Simulation summary

## Cs2SnF4 (space group Cmcm)
r²SCAN results
density: 4.33 g/cm³
energy above competing phases: 39 meV/atom
cohesive energy: 3.88 eV/atom

## CsRu4P2 (space group Cmmm)
GGA-PBE results
density: 7.09 g/cm³
energy above competing phases: 177 meV/atom
cohesive energy: 5.24 eV/atom
states at Fermi level: 0.56 per eV per atom

## CsScSn (space group P4/nmm)
r²SCAN results
density: 4.15 g/cm³
energy above competing phases: 41 meV/atom
cohesive energy: 3.13 eV/atom

## BaIn$_{2}$Br$_{4}$ (space group Pmmn)
r2SCAN+rVV10 results
density: 4.74 g/cm³
energy above competing phases: 46 meV/atom
cohesive energy: 3.39 eV/atom

## NaBa$_{2}$(BO$_{3}$)F$_{2}$ (space group P$\bar{4}$2$_{1}$m)
r²SCAN results
density: 4.83 g/cm³
energy above competing phases: 78 meV/atom
cohesive energy: 5.55 eV/atom

## KInO2 (space group R-3m)
r²SCAN results
density: 5.33 g/cm³
energy above competing phases: -117 meV/atom
cohesive energy: 4.05 eV/atom

## Lu$_{4}$ReRu (space group P4/mmm)
r²SCAN results
density: 11.93 g/cm³
energy above competing phases: 141 meV/atom
cohesive energy: 5.38 eV/atom
states at Fermi level: 0.82 per eV per atom

## CsNaI$_{2}$F$_{4}$ (space group C2/c)
r2SCAN+rVV10 results
density: 4.37 g/cm³
energy above competing phases: 80 meV/atom
cohesive energy: 3.02 eV/atom

## ZnIn$_{2}$Se$_{4}$ (space group I$\bar{4}$)
r2SCAN+rVV10 results
density: 5.41 g/cm³
energy above competing phases: -19 meV/atom
cohesive energy: 3.28 eV/atom
expt.: density = 5.44 g/cm³ (defect chalcopyrite)

## NaSrAs (space group P-62m)
r2SCAN+rVV10 results
density: 3.85 g/cm³
energy above competing phases: -78 meV/atom
cohesive energy: 3.12 eV/atom

## Rb$_{2}$SeCl$_{6}$ (space group Fm$\bar{3}$m)
r2SCAN+rVV10 results
density: 3.15 g/cm³
energy above competing phases: -103 meV/atom
cohesive energy: 2.77 eV/atom
expt.: density = 3.07 g/cm³ (cubic I1_1)

## NiGaSi (space group F$\bar{4}$3m)
r²SCAN results
density: 6.26 g/cm³
energy above competing phases: 23 meV/atom
cohesive energy: 4.41 eV/atom
states at Fermi level: 0.30 per eV per atom

## NOCl (space group Pnma)
r2SCAN+D4 results
density: 1.79 g/cm³
energy above competing phases: 116 meV/atom

## LiMg$_{2}$Si (space group Fm$\bar{3}$m)
r²SCAN results
density: 1.95 g/cm³
energy above competing phases: 191 meV/atom
cohesive energy: 2.44 eV/atom
states at Fermi level: 0.46 per eV per atom

## YRhSe$_{3}$ (space group Cmcm)
r²SCAN results
density: 6.91 g/cm³
energy above competing phases: 53 meV/atom
cohesive energy: 4.73 eV/atom
states at Fermi level: 0.01 per eV per atom

## CaCuH (space group R$\bar{3}$m)
r²SCAN results
density: 3.56 g/cm³
cohesive energy: 3.06 eV/atom
states at Fermi level: 0.26 per eV per atom

## SrPbSiS$_{4}$ (space group Pnma)
r²SCAN results
density: 4.14 g/cm³
energy above competing phases: 46 meV/atom
cohesive energy: 4.25 eV/atom

## Ca$_{3}$BN$_{4}$ (space group P4/mmm)
GGA-PBEsol results
density: 2.80 g/cm³
states at Fermi level: 0.25 per eV per atom

## NaRuBr3 (space group R-3)
r2SCAN+rVV10 results
density: 4.97 g/cm³
energy above competing phases: 147 meV/atom
cohesive energy: 3.24 eV/atom

## demicheleite-(Cl) (BiSCl)
r2SCAN+D4 results
density: 5.87 g/cm³
energy above competing phases: -36 meV/atom
expt.: density = 6.04 g/cm³ (298 K, X-ray)

## RaPoO3 (space group Imma)
r2SCAN+rVV10 results
density: 9.26 g/cm³
energy above competing phases: -51 meV/atom
cohesive energy: 4.52 eV/atom
states at Fermi level: 0.00 per eV per atom

## HfAuAl (space group P$\bar{6}$m2)
r²SCAN results
density: 12.27 g/cm³
energy above competing phases: 27 meV/atom
cohesive energy: 5.07 eV/atom
states at Fermi level: 0.24 per eV per atom

## MnB (space group Cmcm)
r²SCAN results
density: 6.54 g/cm³
energy above competing phases: 11 meV/atom
cohesive energy: 5.17 eV/atom
states at Fermi level: 0.31 per eV per atom
expt.: MnB (orthorhombic, Pnma): density = 6.45 g/cm³

## HfSeS (space group P2$_{1}$/m)
r²SCAN results
density: 6.33 g/cm³
energy above competing phases: 0 meV/atom
cohesive energy: 5.63 eV/atom

## ZrHCl (space group R$\bar{3}$m)
r²SCAN results
density: 4.48 g/cm³
energy above competing phases: 55 meV/atom
cohesive energy: 4.35 eV/atom
states at Fermi level: 0.28 per eV per atom

## YAgHg (space group P$\bar{6}$m2)
r2SCAN+rVV10 results
density: 9.85 g/cm³
cohesive energy: 3.18 eV/atom
states at Fermi level: 0.47 per eV per atom

## K$_{2}$CuF$_{4}$ (space group I4/mmm)
r²SCAN results
density: 3.39 g/cm³
energy above competing phases: 16 meV/atom
cohesive energy: 3.84 eV/atom
states at Fermi level: 0.12 per eV per atom
expt.: density = 3.29 g/cm³

## Zn8I2O15 (space group P-31m)
r²SCAN results
density: 6.35 g/cm³
cohesive energy: 3.32 eV/atom

## HCl (space group P2$_{1}$3)
r2SCAN+D4 results
density: 1.58 g/cm³
energy above competing phases: 13 meV/atom
expt.: HCl (solid): density = 1.503 g/cm³ (78 K)

## Li$_{2}$PtH$_{2}$ (space group I4/mmm)
vdW-DF-cx results
density: 7.12 g/cm³
energy above competing phases: -15 meV/atom
states at Fermi level: 0.09 per eV per atom

## YRh$_{3}$Zn$_{2}$ (space group Cmmm)
r²SCAN results
density: 8.91 g/cm³
energy above competing phases: 89 meV/atom
cohesive energy: 4.42 eV/atom
states at Fermi level: 1.04 per eV per atom

## MgZn$_{2}$As$_{2}$ (space group P$\bar{3}$m1)
r2SCAN+rVV10 results
density: 5.39 g/cm³
energy above competing phases: -29 meV/atom
cohesive energy: 2.69 eV/atom